Computed values

With PBEsol, we obtain for the (010) facet of orthorhombic BaH2 (barium hydride) (Pnma, #62) (6.2 Å film) a γ_surf of 0.53 J m⁻².
With LDA, we obtain for the (10-10) surface of TiSiC2 (P63mc) (8.4 Å film) (remark: doubtful: it includes the strain energy of another functional's geometry) a γ_surf of 2.31 J m⁻².
With PBEsol, we obtain for the (11-20) surface of Pb2CGe (R3m) (8.2 Å film) (remark: doubtful: it includes the strain energy of another functional's geometry) a γ_surf of 0.04 J m⁻².
With PBEsol, we obtain for the (10-10) facet of trigonal Al2CNTi4 (P-3m1, #164) (5.2 Å film) a γ_surf of 2.62 J m⁻².
With PET-OMat-S (machine-learned potential), we obtain for the (010) facet of orthorhombic ordered W0.5Mo0.5Si2 (Cmmm, #65) (7.8 Å film) a γ_surf of 2.19 J m⁻².
Calculations on the (001) facet of orthorhombic Mo2W (Fmmm, #69) (13.3 Å film) with optB86b-vdW (remark: doubtful: it includes the strain energy of another functional's geometry) yield a γ_surf of 3.20 J m⁻².
With PET-OMat-S (machine-learned potential), we obtain for the (11-20) facet of rhombohedral InKS2 (R-3m, #166) (3.9 Å film) a γ_surf of 0.10 J m⁻².
Calculations on the (110) facet of antifluorite sodium sulfide (Fm-3m, #225) (13.9 Å film) with PBEsol (remark: doubtful: it includes the strain energy of another functional's geometry) yield a γ_surf of 0.41 J m⁻².
With PBEsol, we obtain for the (001) facet of β-beryllium oxide (8.1 Å film) a γ_surf of 1.91 J m⁻².
Calculations on the (11-20) facet of trigonal Al2As3Ga (P3m1, #156) (6.0 Å film) with LDA (remark: doubtful: it includes the strain energy of another functional's geometry) yield a γ_surf of 0.91 J m⁻².
With PET-OMat-S (machine-learned potential), we obtain for the (11-20) facet of hexagonal Co2Fe (P-6m2, #187) (3.7 Å film) a γ_surf of 2.47 J m⁻².
Calculations on the (11-20) facet of trigonal AuInSn (P3m1, #156) (3.7 Å film) with PBE yield a γ_surf of 0.51 J m⁻².